| compound | symmetry | system | functional | remark | result |
|---|---|---|---|---|---|
| cubic perovskite lead(II) titanate | - | starting symmetry: Pmmm | HSEsol | doubtful: it includes the strain energy of another functional's geometry | energy relative to the P4mm structure 22.78 meV/atom |
| TaNbSe₃Te | P3m1 | - | r²SCAN+rVV10 | doubtful: it includes the strain energy of another functional's geometry | energy of formation -0.8 eV per atom |
| Pb₅S₃Te₂ | R-3m | (0001) plane strained biaxially by +0.8% | DFT (PBEsol) | doubtful | mean electron mass 0.11 electron masses |
| PbGe4Se3Te2 | R3m | -1.2% biaxial strain in the (0001) plane | optB88-vdW | - | volume 28 Å³ per atom |
| Ba₂TaSnO₆ | P4/mmm | under 2.5 GPa pressure | DFT (PBE) | - | volume 15 Å³ per atom |
| Ti₄Ir₇Co | C2/m | cell parameters taken from Sc₄Ir₇Co | RPBE | - | density of states within about 0.4 eV of the Fermi level 1.331 states/eV per atom |
| TaNbO₅ | Pmn2₁ | (001) plane strained biaxially by +3% | DFT (PBEsol) | - | lattice constant a 3.949 Å; lattice constant b 4.018 Å; lattice constant c 12.65 Å; density 5.856 g/cm³; mean distance to the nearest neighbour 1.879 Å; shortest distance from O to its first shell of neighbours 1.777 Å |
| Al₂AsBi | R3m | - | DFT (PBE) | - | volume 28 Å³ per atom |
| TiSTe | - | freestanding sheet | r2SCAN meta-GGA | doubtful | work function 5.1 eV |
| HfZr₃N₄ | Cmmm | - | DFT (PBEsol) | - | energy of formation -2.0 eV per atom |
| half-Heusler titanium nickel stannide | - | - | DFT (PBE) | - | calculated smallest direct gap 1.200 eV |
| Sc₂TaNbO₈ | I-4 | (001) plane strained biaxially by -2% | r2SCAN meta-GGA | - | hole mass (harmonic mean over directions) 1.681 m_e; mean in-plane stress, positive in tension -9.970 GPa |
| LiBiHf₂O₆ | P4/mmm | - | DFT (PBE) | without LO-TO splitting | top optical phonon 773 cm⁻¹ |
| Sc3InAl3N7 | I4mm | - | DFT (PBEsol) | - | volume 10 Å³ per atom |
| tetragonal lithium indate | - | (001) plane strained biaxially by -2.4% | PET-MAD-S 1.6 (machine-learned potential) | without LO-TO splitting | top optical phonon 635 cm⁻¹ |
| CdZnTe2 | P3m1 | -3% uniaxial strain along [11-20] | bond-order (force field) | - | lowest optical phonon at the zone centre (negative if imaginary) 60.67 cm⁻¹ |
| Hf2Zr2C3N | R-3m | - | PET-OMat-S (machine-learned potential) | without LO-TO splitting | top optical phonon 667 cm⁻¹ |
| cupric selenide (CuSe) | P4/nmm | - | PET-OMAD-S (machine-learned potential) | doubtful: it includes the strain energy of another functional's geometry | energy relative to the P63/mmc structure 7.40 meV/atom |
| wurtzite carborundum | - | ε = -3% along [1-100], all other strain components zero | DFT-LDA | - | energy relative to the unstrained cell 15.55 meV/atom; uniaxial stress, positive in tension -16.46 GPa |
| TiWO₅ | Amm2 | under uniaxial strain of +4.5% in the [001] direction | DFT (PBE) | doubtful | density of states within about 0.2 eV of the Fermi level 0.080 states/eV per atom |
| Mn₅NiSnGe | Amm2 | - | TPSS | - | net moment 1.1 μB per atom |
| KLaTi₂O₆ | P4/mmm | strained +2.4% in shear between [100] and [001] | DFT (PBEsol) | - | lowest optical phonon at the zone centre (negative if imaginary) 35.92 cm⁻¹; mean electronic relative permittivity 6.455; long-wavelength refractive index (mean over directions) 2.541 |
| Na₂SbNbO₆ | P4/mmm | - | DFT (PBEsol) | - | hole mass (harmonic mean over directions) 1.512 m_e |
| cadmium metastannate (CdSnO₃) | R32 | cell parameters taken from ZnSnO₃ | r2SCAN meta-GGA | - | mean distance to the nearest neighbour 2.033 Å; mean distance from the Cd site to its 6 nearest neighbours 2.211 Å |
| boron antimonide (BSb) | P3m1 | - | r²SCAN+rVV10 | - | volume 18 Å³ per atom |
| InGaO₃ | R32 | (0001) plane strained biaxially by -1.2% | DFT (PBE) | - | lattice constant a 5.281 Å; lattice constant c 14.28 Å; density 6.721 g/cm³; mean distance to the nearest neighbour 2.047 Å; shortest distance from O to its first shell of neighbours 1.994 Å; longest distance from O to its first shell of neighbours 2.103 Å |
| δ-titanium(III) nitride | - | under uniaxial strain of -0.75% in the [110] direction | DFT (PBEsol) | without LO-TO splitting | top optical phonon 543 cm⁻¹ |
| HfZr₄NbN₆ | Cm | - | PET-MAD-S 1.6 (machine-learned potential) | - | bulk modulus 216 GPa |
| GeSi₂C₂ | R3m | (0001) plane strained biaxially by -0.8% | DFT (PBEsol) | - | calculated band gap 0.0 eV |
| fluorite-type cobalt disilicide | Fm-3m | strained +4.5% in shear between [001] and [110] | GFN1-xTB (tight binding) | without LO-TO splitting | top optical phonon 344 cm⁻¹ |
| zircon gadolinium orthovanadate | - | (001) plane strained biaxially by -2% | SevenNet-0 (machine-learned potential) | - | energy relative to the unstrained cell 7.761 meV/atom; mean in-plane stress, positive in tension -4.545 GPa |
| Co3Ge2 | P-6m2 | +0.75% uniaxial strain along [0001] | CHGNet 0.3.0 (machine-learned potential) | - | volume 13 Å³ per atom |